Formula, Space group, Case, Theory, Density of states within about 0.2 eV of the Fermi level [states/eV per atom]
GaZr₂C, R3m, "(11-20) surface, 9.9 Å film", PBEsol, 0.570
beta-ZrSi, Cmcm, "(100) surface, 11.2 Å film", r2SCAN+D3(BJ)-ATM, 0.602